Calculated properties

| Formula | System | Method | Remark | ΔE vs. the polar structure [meV per 4-atom cell] |
|---|---|---|---|---|
| monolayer SnGeSSe in the SnS structure (Ge, S above, Sn, Se below) | in a form with the polar displacement turned along the zigzag axis, on the polar form's lattice | PBEsol | not checked against measurements | 145.02 |